Simulation summary

pseudomorphic Si0.5Ge0.5/Si(001), Si vacancy (charge -1; spin moment 1 μB; 7.7 Å into the Si0.5Ge0.5 from the interface; nearest its centre are Ge at 2.0 Å, Si at 2.0 Å and Ge at 2.1 Å) in a stack; PBEsol on HSE06 geometries (remark: atoms' shifts narrowly missed their lab check; one small model of the interface); defect-induced initial-state ΔEB(Ge 2p) for one atom at a distance of 3.9 Å from the defect center: -0.24 eV; defect-induced initial-state ΔEB(Ge 2p) for one atom at a distance of 4.4 Å from the defect center: -0.18 eV